Computed values

Ti3C2Cl2–1L MoSe2 interface
functional: r2SCAN+rVV10 with HSE06 band edges
remark: this method failed a lab check: a barrier's change between two contacts, against spectra
n-type Schottky barrier height: 0.81 eV
p-type Schottky barrier height: 0.996 eV

rhombohedral GeTe(11-20)/orthorhombic Zn2SnO4(010) [spinel (110)] heterostructure
functional: r2SCAN+rVV10 with HSE06 band edges
VBM of the film relative to the substrate: 2.88 eV
CBM of the film relative to the substrate: 0.77 eV

1L-antimonene/1L-TeO2
functional: r2SCAN+rVV10 with HSE06 band edges
CBM of the top layer relative to the bottom layer: -0.443 eV

film of Ni3Si on Si(111), with segregated Hf
functional: r²SCAN
interfacial energy γ: 0.10 J/m2

orthorhombic BiF3(100) on cubic PbS(111)
functional: r2SCAN+rVV10
work of separation W_sep: 0.78 J/m2
shortest distance across the interface: 2.47 Å
interfacial dipole energy: 0.86 eV

orthorhombic CrB(010) on TaN(11-20) (P-62m)
functional: r2SCAN+rVV10
shortest distance across the interface: 2.05 Å

film of ErAu2 on 6H-SiC(0001)
functional: r2SCAN with HSE06 band edges
remark: this method failed its lab check; 4f levels left out
n-type Schottky barrier height: 1.12 eV
p-type Schottky barrier height: 1.79 eV

AlAs/MgSSe (Se content 50%) heterojunction (substrate: Ge(110))
functional: HSE06 + spin-orbit coupling
remark: this method failed a lab check: barrier for electrons
CBM of the second layer relative to the first layer: 0.141 eV